DFT results

A surface Ti atom (bonded to 5 N, and to C of the adsorbate; 0.1 Å below the adsorbate-free surface's top heavy atom) beside intact adsorbed GaEt3 on bare TiN (100) substrate (coverage 0.86 per nm²) was studied in PBEsol ΔSCF on r2SCAN+rVV10 geometries (remark: its lab check passed, but had no case like this), where its Ti 2p3/2 BE shift from the substrate signal equals 0.06 eV.